Simulation summary

| Crystal | System | Functional | Remark | Energy of the heaped or upright form less the flat-lying form [eV] |
|---|---|---|---|---|
| Sb4/Ru(0001) | non-reacted adsorption configuration | GGA-PBEsol | the same calculation in r2SCAN+rVV10 missed its lab check; a larger cell may hold a lower, longer shape | 3.23 |
| supported Ru_2 cluster on 1L SnS2 (1T polytype) | non-reacted adsorption configuration | r²SCAN+rVV10 | this method missed its lab check; a much lower form may have been missed; rests on an intact structure that is metastable against reacting with the surface; its magnetic state differs between methods | -0.62 |
| a 4-atom W cluster on α-cristobalite SiO2(101) with 4.9 F per nm² | unreacted with the surface | r²SCAN+rVV10 | this method missed its lab check; a much lower form may have been missed; rests on an intact structure that is metastable against reacting with the surface | -0.89 |
| Mo_6 on clean TaC(100) | non-reacted adsorption configuration | r²SCAN+rVV10 | this method missed its lab check; a larger cell may hold a lower, longer shape; the program warned about an electronic state | 1.01 |
| cluster of 4 Mo atoms on a MoSe2 monolayer | non-reacted adsorption configuration | GGA-PBEsol | the same calculation in r2SCAN+rVV10 missed its lab check; rests on an intact structure that is metastable against reacting with the surface | -0.86 |
| cluster of 5 Mo atoms on the bare (010) surface of α-MoO3 | non-reacted adsorption configuration | rev-vdW-DF2 | the same calculation in r2SCAN+rVV10 missed its lab check; an atom lies within the surface; a larger cell may hold a lower, longer shape | -0.68 |
| Cu ad-cluster of 2 atoms on Si(111) with full H termination, one H to each top Si atom | non-reacted adsorption configuration | GGA-PBEsol | the same calculation in r2SCAN+rVV10 missed its lab check; rests on an intact structure that is metastable against reacting with the surface | 0.15 |
| a 2-atom Cu cluster on bare Si0.5Ge0.5(100), with buckled dimers (p(2×2)) | unreacted with the surface | HSE06+D3(BJ)//r²SCAN+rVV10 | the same calculation in r2SCAN+rVV10 missed its lab check; an atom lies within the surface; the program warned about an electronic state | 0.10 |
| cluster of 5 Au atoms on the bare (0001) surface of α-Al2O3 | non-reacted adsorption configuration | GGA-PBEsol | the same calculation in r2SCAN+rVV10 missed its lab check; the flat form isn't level | 0.05 |
| Ir_6 on clean NiAl(110) | non-reacted adsorption configuration | r²SCAN+rVV10 | this method missed its lab check; a larger cell may hold a lower, longer shape; rests on an intact structure that is metastable against reacting with the surface; the program warned about an electronic state | 0.71 |
| Ti_5/Gr | non-reacted adsorption configuration | r²SCAN+rVV10 | this method missed its lab check | -0.92 |
| a 4-atom Ru cluster on bare GaN(10-10) | unreacted with the surface | r²SCAN+rVV10 | this method missed its lab check; a larger cell may hold a lower, longer shape | 0.56 |
| a 3-atom Au cluster on Ir(111) | unreacted with the surface | RPBE | the same calculation in r2SCAN+rVV10 missed its lab check | 0.30 |
| Ta_6 on monolayer h-BN | non-reacted adsorption configuration | rev-vdW-DF2 | the same calculation in r2SCAN+rVV10 missed its lab check | -2.11 |
| a 2-atom W cluster on TiN(111), with a full layer of O in the places of the next N | unreacted with the surface | RPBE | the same calculation in r2SCAN+rVV10 missed its lab check; rests on an intact structure that is metastable against reacting with the surface; an idealized termination | 0.45 |
| a 6-atom Cu cluster on bare β-Si3N4(0001) | unreacted with the surface | rev-vdW-DF2 | the same calculation in r2SCAN+rVV10 missed its lab check; the surface is metastable, as it has a lower form | -0.03 |
| cluster of 5 Ru atoms on a MoS2 monolayer | non-reacted adsorption configuration | rev-vdW-DF2 | the same calculation in r2SCAN+rVV10 missed its lab check | -1.32 |
| Cu6/Rh(111) | non-reacted adsorption configuration | GGA-PBEsol | the same calculation in r2SCAN+rVV10 missed its lab check | 0.92 |
| Ag_4 on clean MgO(100) | non-reacted adsorption configuration | GGA-PBEsol | the same calculation in r2SCAN+rVV10 missed its lab check | -0.11 |
| Al_5 on clean β-Mo2N(001) | non-reacted adsorption configuration | RPBE | the same calculation in r2SCAN+rVV10 missed its lab check | 0.53 |
| supported Ni_6 cluster on 1L HfS2 (1T polytype) | non-reacted adsorption configuration | rev-vdW-DF2 | the same calculation in r2SCAN+rVV10 missed its lab check; a larger cell may hold a lower, longer shape; rests on an intact structure that is metastable against reacting with the surface; the flat form isn't level | 0.71 |
| In_2 on clean AlN(10-10) | non-reacted adsorption configuration | HSE06+D3(BJ)//r²SCAN+rVV10 | the same calculation in r2SCAN+rVV10 missed its lab check | 0.93 |
| a 2-atom Cu cluster on monolayer MoTe2 | unreacted with the surface | HSE06+D3(BJ)//r²SCAN+rVV10 | the same calculation in r2SCAN+rVV10 missed its lab check | 0.11 |
| Cu_6 on clean TiC(100) | non-reacted adsorption configuration | RPBE | the same calculation in r2SCAN+rVV10 missed its lab check | 0.00 |